[r2SCAN] CaMnSn [P4/nmm]: B_0 = 48 GPa
[PBE] tetragonal HoBi2O4I [P4/mmm]: B_0 = 65 GPa
[r2SCAN] tetragonal K2BaTa2O7 [I4mm]: B_0 = 133 GPa
[r2SCAN] orthorhombic TaRhSi [Pnma]: B_0 = 256 GPa
[r2SCAN] rhombohedral AcPuO4 [R-3m]: B_0 = 169 GPa
[r2SCAN] orthorhombic Y2NiPt [Amm2]: B_0 = 95 GPa
[r²SCAN+rVV10] hexagonal CsBiTe2 [P6_3/mmc]: B_0 = 29 GPa
[r²SCAN+U] rhombohedral CeAlF6 [R-3]: B_0 = 11 GPa
[r²SCAN+U] garnet-type Mn3Al2Ge3O12: B_0 = 157 GPa
[PBE] Ni3Sn-type ZrNi3: B_0 = 173 GPa
[r2SCAN] orthorhombic Pt5Ga3 [Cmmm]: B_0 = 212 GPa
[r2SCAN] Gd6Hg2N [P4/mmm]: B_0 = 61 GPa